Bi2OSe2 (space group Cmc21) was studied in r²SCAN+rVV10, where its single-crystal elastic constant C11 equals 98.7 GPa, its single-crystal elastic constant C12 equals 31.8 GPa, its single-crystal elastic constant C13 equals 27.1 GPa, its single-crystal elastic constant C22 equals 61.7 GPa, its single-crystal elastic constant C23 equals 42.3 GPa and its single-crystal elastic constant C33 equals 56.3 GPa.
Ni2RuGa3 (space group P4/mmm) was studied in r²SCAN, where its plasma energy ħω_p equals 5.36 eV, its root mean square (RMS) electron velocity on the Fermi surface equals 6.45 ×10⁵ m/s, its bulk resistivity × electron mean free path equals 11.4 ×10⁻¹⁶ Ω m², its smallest principal plasma frequency equals 3.84 eV, its maximum plasma frequency equals 5.97 eV and its ρλ along the most favorable axis equals 8.94 ×10⁻¹⁶ Ω m².
C10H6Cl6HgN2 (space group P-4b2) was studied in r²SCAN+rVV10, where its energy separation between the two highest valence bands equals 0.00 eV.
Ba5Al4Bi5 (space group P4nc) was studied in r²SCAN+rVV10, where its minimum Al–Al interatomic distance equals 2.64 angstrom, its nearest-neighbour bond length d(Al–Bi) equals 2.70 angstrom and its nearest-neighbour bond length d(Ba–Bi) equals 3.51 angstrom.
Within r²SCAN, K4SrSi3O9 (space group Ama2) is found to have an electric field gradient V_zz at Sr of -4.94 ×10²¹ V/m², a (V_xx − V_yy)/V_zz at the Sr site of 0.29, a modulus of the strontium nuclear quadrupole coupling e²Qq/h of 36.4 MHz and a frequency of the uppermost Sr NQR line of 6.03 MHz.
LaCu2Sb2 (space group Cmcm) was studied in r²SCAN, where its average net Bader charge per La atom equals 1.51 e, its average net Bader charge per Cu atom equals -0.07 e and its average net Bader charge per Sb atom equals -0.68 e.
NbVIr2 (space group P4/mmm) was studied in r²SCAN, where its electron occupation of the 4d subshell per niobium atom equals 4.2, its centroid of the occupied Nb 4d PDOS (E_F = 0) equals -2.72 eV, its electron occupation of the 3d subshell per vanadium atom equals 3.8, its centroid of the occupied V 3d PDOS (E_F = 0) equals -2.60 eV, its electron occupation of the 5d subshell per iridium atom equals 7.9 and its centroid of the occupied Ir 5d PDOS (E_F = 0) equals -3.57 eV.
Within r²SCAN, NiRhPt (space group I4mm) is found to have an average net Bader charge per Ni atom of 0.33 e, an average net Bader charge per Rh atom of 0.00 e and an average net Bader charge per Pt atom of -0.33 e.
Ca3Ag4Al4 (space group I-43m) was studied in r²SCAN, where its electron occupation of the 4d subshell per silver atom equals 9.8, its centroid of the occupied Ag 4d PDOS (E_F = 0) equals -5.71 eV, its electron occupation of the 3p subshell per aluminum atom equals 2.9 and its centroid of the occupied Al 3p PDOS (E_F = 0) equals -2.93 eV.
Within r²SCAN+U, CuCoGaO4 (space group Imma) is found to have a bulk-to-shear modulus ratio of 2.53, a longitudinal sound velocity of 7.00 km s⁻¹, a shear wave velocity of 3.56 km s⁻¹, an average acoustic velocity of 3.99 km s⁻¹, a Debye characteristic temperature of 547 K and a κ_min of 1.7 W/(m·K).
Ag2AuZn2 (space group C2/m) was studied in r²SCAN, where its average QTAIM atomic volume of Ag equals 16.9 Å³, its average QTAIM atomic volume of Au equals 20.3 Å³ and its average QTAIM atomic volume of Zn equals 13.0 Å³.
Within r²SCAN+rVV10, PuSb (space group Fm-3m) is found to have a reflectance at 450 nm of 33 %, a reflectance at 550 nm of 38 %, a reflectance at 633 nm of 40 % and a reflectance at 650 nm of 40 %.